Calculated properties

Compound	Symmetry	expt.	Theory	Remark	Compression modulus [GPa]
Sr2Zn3	P-3m1	-	PET-OMat-S (machine-learned potential)	-	25
ordered Zn0.25Hg0.75Se0.5Te0.5	Cmm2	-	Stillinger-Weber (force field)	-	50
La2RhPtGa6	Amm2	-	GGA-PBEsol	-	97
CuPtSb	F-43m	-	GGA-PBEsol	-	136
Li2Mg2P4Sr3	P-3m1	-	PET-OMAD-S (machine-learned potential)	-	48
Au (gold)	Fm-3m	bulk modulus = 169 GPa (polycrystal, hard-drawn)	GGA-PBEsol	-	176
ordered GeS0.25Se0.25Te0.5	R3m	-	MACE-MPA-0 (machine-learned potential)	-	28
HfCuSn	P4/nmm	-	HSE	-	119
ordered Hf0.75Zr0.25H2	I4/mmm	-	PET-OMAD-S (machine-learned potential)	-	154
NaRhSSe	R3m	-	PET-OMAD-S (machine-learned potential)	-	47
Cu3ZnO4	P-43m	-	GGA-PBEsol	-	153
TaRuPtPd	Pmmm	-	GGA-PBEsol	-	283
GaSc3Zn2	P-3m1	-	PET-OMat-S (machine-learned potential)	-	76
Sr2AlNbO6 (strontium aluminum niobate)	I4/m	-	r²SCAN	doubtful	185
Ca3AuAl3Si2	P-62m	-	MACE-MPA-0 (machine-learned potential)	-	74
ordered In0.5Ga0.5Se	R3m	-	GGA-PBEsol	-	53
CCrV	P3m1	-	MACE-MPA-0 (machine-learned potential)	-	274
BaGa2Se2Te2	Cccm	-	PET-OMAD-S (machine-learned potential)	-	25
Al2Se5	C2/m	-	HSE06+D3(BJ)	-	27
Na2SbScTe4	P2/m	-	MACE-MPA-0 (machine-learned potential)	-	28
ordered HgS0.2Se0.6Te0.2	Imm2	-	Stillinger-Weber (force field)	-	51
PbLa2TiO6	R-3	-	GGA-PBEsol	-	103
C4Si2Ta3Ti3	P3m1	-	GGA-PBEsol	-	225
AlPtZr	P6_3/mmc	-	GGA-PBEsol	-	158
CHfTeZr	P6_3mc	-	PET-MAD-S 1.6 (machine-learned potential)	-	136
NbS2Se2W	P-6m2	-	rVV10	-	52
Mg2In2BrCl5	I4/mmm	-	GAM	-	31
CGeSi4	P3m1	-	GGA-PBEsol	-	98
Cu2CdSnSeTe3	Cm	-	GGA-PBEsol	-	54
Ge3S4Te2	P-3m1	-	rVV10	-	38
Br4CsIn2Tl	P2/m	-	GGA-PBEsol	-	19
ScIr2Al3	P6/mmm	-	MACE-MPA-0 (machine-learned potential)	-	140